crystal, space group, case, lab value, method, result
BeCo2O4, Fd-3m, -, -, r²SCAN+U+rVV10, volume 8.0 Å³ per atom
HoCuO3, Pnma, -, -, r²SCAN+U, shear modulus 60 GPa; Young's modulus 159 GPa
SrO2, I4/mmm, -, -, PBE0, static permittivity 13.6
Li2LuScCO2, P2_1/m, -, -, r2SCAN meta-GGA, shear modulus 99 GPa; Young's modulus 237 GPa
Mg3BiN, Pm-3m, "gap: G0W0, wavelength: 365, period: 100, width: 30, height: 150", -, "Meep, on r²SCAN with the gap of G0W0@r²SCAN", wire-grid extinction ratio at 365 nm 36.7 dB; wire-grid transmittance at 365 nm 55 %
(100)-oriented ZnB4Se3 surface, P-43m, -, -, r2SCAN meta-GGA, ionization potential 4.90 eV
K2HgZn2GeTe6, C2/c, -, -, HSE06 hybrid DFT, calculated band gap 0.95 eV
ordered GeTe0.75Se0.25, P2/c, -, -, r²SCAN+rVV10, volume 25.9 Å³ per atom
(100)-oriented TlTe surface, Fm-3m, -, -, r²SCAN+rVV10, work function 5.05 eV
epsilon-Lu2S3, -, -, -, r²SCAN+rVV10, net moment 0.00 μB per atom
YAlSi, P63/mmc, (10-12) surface, -, r2SCAN meta-GGA, work function 3.57 eV
KAsP2O7, P-1, -, -, HSE06 hybrid DFT, calculated band gap 6.18 eV
ScTa3S6, R32, temperature: 300, -, r2SCAN meta-GGA, lattice thermal conductivity along c at 300 K by the Boltzmann equation in r2SCAN 11.52 W/(m K)
LiN, Pnma, -, -, "a learned potential, on a structure that the potential relaxed and DFT didn't", "volume by a learned potential, on a structure that it relaxed and DFT didn't 8.42 Å³ per atom; formation energy by a learned potential, on a structure that it relaxed and DFT didn't -0.252 eV per atom; energy above rivals by a learned potential, on a structure that it relaxed and DFT didn't 61 meV per atom"
SrCdZnSb2, P3m1, (0001) surface, -, r2SCAN meta-GGA, surface energy 0.34 J/m²
Mg2TaN3, Cmc21, -, -, r2SCAN meta-GGA, lattice thermal conductivity in r2SCAN at 300 K in the best direction 37.59 W/(m K)
BeGeN2, Pna2_1, temperature: 300, -, Boltzmann equation in r²SCAN, "mean lattice thermal conductivity in r2SCAN at 300 K 68.0 W/(m K); lattice thermal conductivity in its worst direction at 300 K by the Boltzmann equation in r2SCAN 66.14 W/(m K); ratio of the best direction's lattice thermal conductivity to the worst's at 300 K by the Boltzmann equation in r2SCAN 1.04; mean width of the phonons, as a share of their frequency, at 300 K by the Boltzmann equation in r2SCAN 0.24 %; share of the lattice thermal conductivity that is tunnelling between modes at 300 K by the Boltzmann equation in r2SCAN 0.21 %"
CaZrO3, R-3, -, CaZrO3 (Pnma): Young's modulus 180 GPa (ceramic), r2SCAN meta-GGA, shear modulus 63 GPa; Young's modulus 164 GPa
AgMgGaSe3, Cm, -, -, "AMSET without the carriers' screening of phonons (r²SCAN's bands fitted to HSE06's, with spin-orbit coupling)", mobility of electrons at 600 K by AMSET 123 cm²/(V s); peak power factor with electrons at 600 K by AMSET 4.3 μW/(cm K²); Seebeck coefficient with 10¹⁹ electrons per cm³ at 600 K by AMSET -173 μV/K; peak figure of merit with electrons at 600 K for an assumed lattice 0.22; mobility of electrons at 600 K by AMSET along the second-best axis 111 cm²/(V s); rate at which polar phonons scatter electrons in the pure crystal at 600 K 73.6 per ps
MnNiAl4, I4_1/amd, -, -, r2SCAN meta-GGA, volume 13.1 Å³ per atom
BiInSe2, P6_3/mmc, -, -, r²SCAN+rVV10, shear modulus 19 GPa; Young's modulus 49 GPa
Mg7Sn2Sb2, R-3m, -, -, r²SCAN+rVV10, bulk modulus 47 GPa
(111)-oriented ThRu3C surface, Pm-3m, -, -, r²SCAN+rVV10, surface energy 2.46 J/m²
Sc2B2N, R-3m, -, -, GGA-PBEsol, volume 10.3 Å³ per atom